| Formula | System | Theory | Remark | C_Q (e²qQ/h) of ⁷¹Ga [MHz] | Quadrupolar asymmetry parameter η$_Q$ |
|---|---|---|---|---|---|
| a-InGaZnO$_4$ obtained at a quenching rate of 3 K ps⁻¹ | Ga atom (bonded to 4 O; to 5 O without the defect; 3.88 Å from the defect) at an O vacancy holding two H (charge +2; as one H on metal and a hydroxyl; the missing O was bonded to 2 In and 1 Ga; nearest metals Ga at 1.9 Å, In at 2.0 Å, In at 2.3 Å, Ga at 3.3 Å and Zn at 3.6 Å) | r²SCAN | such values missed their lab check; a learned potential made the glass | 17.7 | 0.48 |